First-principles data

- amorphous form of InGaZnO4, Zn atom (bonded to 4 O; 3.13 Å from the defect) at an O vacancy (charge 0; the missing O was bonded to 3 In and 1 Zn; nearest metals In at 1.5 Å, In at 2.0 Å, In at 2.4 Å, Zn at 2.5 Å and Zn at 3.1 Å): LAK on r²SCAN geometries (remark: such values missed their lab check; a learned potential made the glass) ⁶⁷Zn quadrupole coupling C_Q (eQV_zz/h) -16.7 MHz